Formula & Space group & System & Functional & Remark & Result \\
\hline
PtSi(011) (Si termination, axes b < a < c) with a CH$_2$CHCH$_2$ adlayer & - & 1.58 nm² cell & RPBE//rev-vdW-DF2 & not checked against measurements & average formation energy per adsorbate with respect to CH$_4$ and H$_2$ gases, 0.6 adsorbates/nm² 2.68 eV; average formation energy per adsorbate with respect to CH$_4$ and H$_2$ gases, 1.9 adsorbates/nm² 2.72 eV; average formation energy per adsorbate with respect to CH$_4$ and H$_2$ gases, 2.5 adsorbates/nm² 2.75 eV; average formation energy per adsorbate with respect to CH$_4$ and H$_2$ gases, 3.2 adsorbates/nm² 2.84 eV; average formation energy per adsorbate with respect to CH$_4$ and H$_2$ gases, 3.8 adsorbates/nm² 2.90 eV; average formation energy per adsorbate with respect to CH$_4$ and H$_2$ gases, 5.1 adsorbates/nm² 3.03 eV \\
single Ga atom on freestanding pristine monolayer 1T-SnS$_2$ & - & - & HSE06+rVV10 on r2SCAN+rVV10 geometries & the same calculation in r2SCAN+rVV10 missed its lab check & −ΔE$_{ads}$ at the most stable site, relative to the free atom 2.76 eV; ΔE$_{TS}$ for atom permeation, referenced to the gas-phase atom 0.67 eV \\
RuSi(110) surface process RuCl₄* + SiCl₃* → RuCl₃* + SiCl₄* (CsCl-type crystal, terminated by Ru and Si atoms) & - & - & RPBE//rev-vdW-DF2 & the barrier may be too low, as DFT didn't follow the whole path; only an estimate, as no saddle converged & activation energy relative to the separately adsorbed reactants 1.62 eV \\
cristobalite-like GeSe2 & I-42d & La on Ge's site & r2SCAN+rVV10 & - & shortest La–Se bond length, q = +1 2.84 angstrom; off-center distance of the La dopant, charge state +1 2.21 angstrom; shortest La–Se bond length, q = 0 2.82 angstrom; off-center distance of the La dopant, charge state 0 1.65 angstrom; shortest La–Se bond length, q = -1 2.82 angstrom; off-center distance of the La dopant, charge state -1 1.18 angstrom \\
wurtzite AlN alloyed with Be and Si at 12.5% and 12.5% of the cation sites, respectively & - & stress-free, one quasi-random Al36Be6Si6N48 cell & DFT-PBEsol & the same calculation in r2SCAN+rVV10 missed its lab check & high-frequency dielectric constant perpendicular to the c axis 4.63; ε$_∞$,∥ 4.89 \\
amorphous InGaZnO$_4$ & - & In atom (bonded to 5 O; to 6 O without the defect; 3.93 Å from the defect) at an O vacancy holding one H (charge -1; as H on metal; the missing O was bonded to 2 Ga and 1 Zn; nearest metals Zn at 1.6 Å, Ga at 1.8 Å, Ga at 1.9 Å, Zn at 3.2 Å and In at 3.3 Å) & HSE06 on r2SCAN geometries & such values missed their lab check, which had only other elements; a learned potential made the glass; it may ionize in a larger cell; metals trap two of the electrons, and in HSE06 such forms are almost never as stable as charge +1 & C_Q (e²qQ/h) of ¹¹⁵In 237 MHz \\
pristine Mo(110) & - & reaction Ru(C6H6)(chd) → C12H13Ru* + H* (by C-H scission; Ru(C6H6)(chd) = (benzene)(1,3-cyclohexadiene)ruthenium), 1.12 nm² cell, gas at 10 Pa & transition-state theory on optB88-vdW//r2SCAN+rVV10 & r2SCAN+rVV10 missed its lab check on sticking probabilities & common logarithm of the rate coefficient for the reverse process (per second) at 250 °C -2.0; log10 of the reactive uptake coefficient at 250 °C 0.0 \\
thermal ALD of WSi2 on Si-terminated tetragonal WSi2(112) from W(CO)6, then Si3H8 & - & doses: 10 Pa for 2 s then 100 Pa for 10 s, with 5 s purges & a mean-field microkinetic model on rev-vdW-DF2 (worse than guessing on published processes) & this model missed its lab check; growth from the precursor alone may be false; the model has no sink for the precursor's carbon, so any that stays limits growth; saturation is unsure, as dense layers rebuild the surface; unlimited, CVD-like growth from an endless supply of gas, with solid SiC favoured & net Si loading per cycle at T = 300 °C 6.7 atoms/nm²; net W loading per cycle at T = 300 °C 3.4 atoms/nm² \\
(201)-oriented CoSi surface & P2$_1$3 & outer planes as cut: Co/Si/Si/Si at depths of 0.0/0.2/0.4/0.8 Å & optB88-vdW//rev-vdW-DF2 & not checked against measurements & specific surface energy (at mid-range chemical potentials) 2.32 J/m^2 \\
bare RuAl(110) & - & surface Ru atom (bonded to 6 Al and 4 Ru, and to O of the adsorbate; level with the adsorbate-free surface's top heavy atom) beside intact adsorbed EtCOOH, coverage 1.00 per nm² & PBEsol ΔSCF on r2SCAN+rVV10 geometries & its lab check passed, but had no case like this & XPS chemical shift of Ru 3d5/2 from the substrate component 0.02 eV \\
TaCoB$_2$ & Pnma & r2SCAN structure, axes b < a < c & LAK + Boltzmann transport with a constant mean free path & the same calculation in r2SCAN missed its lab check; a component's sign depends on the scattering that is assumed & ordinary Hall coefficient R$_0$ at 295 K in a weak field parallel to a (negative for electron-like carriers) 12.8 ×10⁻¹⁰ m³/C; ordinary Hall effect (OHE) coefficient in a weak b-axis magnetic field at 295 K (negative for electrons) 5.77 ×10⁻¹⁰ m³/C; low-field ordinary Hall coefficient R$_H$ at 295 K for B ∥ c 0.888 ×10⁻¹⁰ m³/C; direction-averaged ordinary low-field Hall coefficient R$_H$ at 295 K (negative for electrons) 6.48 ×10⁻¹⁰ m³/C \\
[010](102) symmetric tilt grain boundary in C11b-type MoSi$_2$ & - & - & DFT (r2SCAN) & not checked against measurements; a lower structure may exist & ideal work of separation 2.83 J/m^2 \\
wurtzite GaN with 6.25% Ca on the cation sublattice compensated by V_N on 2.08% of N sites & - & stress-free, one quasi-random Ga45Ca3N47 cell & r2SCAN+rVV10 & not checked against measurements & lattice parameter a 3.215 angstrom; lattice constant c 5.208 angstrom \\
bare Ru(0001) vs. a-HfO$_2$ (6.7 OH/nm²) & - & initial uptake of (cyclopentadienyl)tris(dimethylamido)hafnium after the inhibitor butylphosphonic acid (100 Pa; a layer with a one-molecule gap in each cell wherever it stays), precursor at 10 Pa & transition-state theory on r2SCAN+rVV10 (no better than guessing on published processes) & this method missed its lab check on sticking probabilities; first steps on ideal surfaces, not a film's selectivity; one patch of a glass that a learned potential made; this approach missed its lab check on selectivity; uptake on HfO2 is rough; uptake on Ru(0001) is rough & log10 of the uptake rate ratio of Ru(0001) to HfO$_2$ at 150 °C -29.3; log10 of the uptake rate ratio of Ru(0001) to HfO$_2$ at 250 °C -24.3 \\
otherwise H-covered Si(110) & - & band of the antisymmetric Si-H stretch of SiH3 bonded to Si (one mode per cell) at the reacting site after the step Si2H6(g) → Si2H5* + H* (at two bonded surface atoms (bare Ge and bare Ge)), 1.3 nm² cell & r2SCAN+rVV10 & the product may have lower forms & band position (harmonic approximation) 2227 cm^-1; anharmonic frequency (Morse estimate) 2149 cm^-1; harmonic frequency of the deuterated isotopologue (D replacing H) 1609 cm^-1 \\
LiF & Fm$\bar{3}$m & (100) cleavage, cut between atomic planes 1.99 Å apart, with Li and F outermost on both sides & r2SCAN+rVV10 on r2SCAN geometries & not checked against measurements & ideal work of separation to form two surfaces relaxed with (1×1) periodicity 1.114 J/m^2; sum of the unrelaxed surface energies of the two cleavage faces (γ$_1$ + γ$_2$) 1.15 J/m^2; maximum traction under rigid separation (estimated at the r2SCAN peak-traction opening) 9.90 GPa \\
regular hafnium-oxygen bond near the interface of amorphous HfO$_2$ on amorphous InGaZn$_4$O$_7$ & - & 1.7 Å into the amorphous HfO2 from interface 2, total charge 0, reaction: Hf-O + H2 → Hf-H + H-O & r2SCAN+rVV10 + transition-state theory with a kT/h prefactor & one path at one site in one model; not checked against measurements & log10(k$_{forward}$ [s⁻¹]), ZPE included, at 125 °C 9.7; log10(k$_{forward}$ [s⁻¹]), ZPE included, at 400 °C 11.3; log10 of the reverse-reaction rate per second with zero-point vibrational energy correction, 125 °C 7.1; log10 of the reverse-reaction rate per second with zero-point vibrational energy correction, 400 °C 9.7 \\
anatase TiO2 with 2 La for Ti and 2 interstitial H in 8 formula units & - & lowest arrangement found, stress-free, space group P-1 & r2SCAN+rVV10 & not checked against measurements; the anatase cell is partly reconstructed & average bond length at the Ti sites 1.901 angstrom; ECoN(Ti) 4.9; average bond length at the La sites 2.450 angstrom; ECoN(La) 6.8; average bond length at the H sites 0.973 angstrom; ECoN(H) 1 \\
bare α-Al2O3(0001) & - & recoil ejection of O from the surface, kick along the outward normal to the O atom, which has 3 O-Al bonds to the surface and lies 0.14 Å below the highest atom, 1.37 nm² cell at 0 K, one trajectory after a recoil of 14.14 eV & r2SCAN molecular dynamics & - & force on O at 4.19 fs (positive back toward the surface) 3.92 eV/Å; force on O at 8.7 fs (positive back toward the surface) 5.16 eV/Å; force on O at 12.9 fs (positive back toward the surface) 5.08 eV/Å; force on O at 18.65 fs (positive back toward the surface) 3.16 eV/Å; force on O at 25.05 fs (positive back toward the surface) 2.11 eV/Å; force on O at 32 fs (positive back toward the surface) 1.96 eV/Å \\
zinc and hafnium co-doped zinc blende GaN, 4.17 at.% Zn and 4.17 at.% Hf on the cation sublattice & - & stress-free, one quasi-random Ga44Zn2Hf2N48 cell & DFT (r2SCAN) & not checked against measurements & lattice parameter a 4.522 angstrom \\
N on C's site with added H near the interface of SiO2 on 4H-SiC(11-20) & - & 2.4 Å into the 4H-SiC from interface 1 & HISS & one site in one model; the passivant doesn't stay bonded at the defect; not checked against measurements & energy of the passivation reaction with atoms taken from or returned to H$_2$ molecules, for a Fermi level in the middle of the 4H-SiC band gap (negative when exothermic) -0.79 eV \\
Mo-substitutional Ni in freestanding ML 2H-MoS$_2$ & - & - & rev-vdW-DF2 & a lower bound, as the guest's own compounds aren't counted; not checked against measurements & E^f(q = 0) at the Mo-rich limit, Ni chemical potential set by bulk fcc Ni 4.57 eV; E^f(q = 0) at the S-rich limit, Ni chemical potential set by bulk fcc Ni 1.90 eV \\
molybdenum interstitial in amorphous Nb$_2$O$_5$ & - & charge +1, Fermi level at mid-gap, mean over cells' lowest sites & PBEsol on r2SCAN geometries & not checked against measurements; a learned potential made the glass & incorporation energy with respect to bulk Mo -0.56 eV; solution energy (atomic Mo reference) -7.67 eV \\
gas-phase dissociative ionization e⁻ + Rh(C5Me5)(C2H4) → Rh(C2H4) + C5Me5⁺ + 2 e⁻ & - & - & ωB97M-V//ωB97X-D3(BJ) & not checked against measurements & thermodynamic threshold (T = 0 K) 9.98 eV \\